Calculated properties

## Zn2ScNO2 in Cmc21
MACE-MPA-0 (machine-learned potential) results
compression modulus: 111 GPa

## CaTi2Cu3 in P4/mmm
DFT (PBEsol) results
compression modulus: 94 GPa

## NbNi4 in I4/m
MACE-MPA-0 (machine-learned potential) results
compression modulus: 208 GPa

## Ba4BiCl5 in Immm
DFT (PBEsol) results
compression modulus: 26 GPa